| Crystal | Symmetry | experiment | Method | Enthalpy of formation [eV atom⁻¹] |
|---|---|---|---|---|
| KReO4 (potassium rhenium oxide) | I41/amd | KReO4 (I41/a): formation enthalpy = -264.02 kcal/mol (298 K) | DFT (r2SCAN) | -2.02 |
| TlHgF3 (thallium mercury fluoride) | Pnma | - | r2SCAN+rVV10 | -1.75 |
| As4 Cs2 Ga2 Ge1 | Ima2 | - | DFT (r2SCAN) | -0.50 |
| Cs2PbF6 | P-62m | - | HSEsol | -2.37 |
| Ba2AuI5 (barium gold iodide) | C2/m | - | hybrid DFT (HSE06) | -1.53 |
| Lu2Co2AlSi3 (lutetium cobalt aluminum silicide) | Cm | - | DFT (LDA) | -0.81 |
| NbMo3O11 (niobium molybdenum oxide) | Cm | - | DFT (r2SCAN) | -2.23 |
| La-Eu-In compound LaEuIn4 | P63/mmc | - | DFT (r2SCAN) | -0.62 |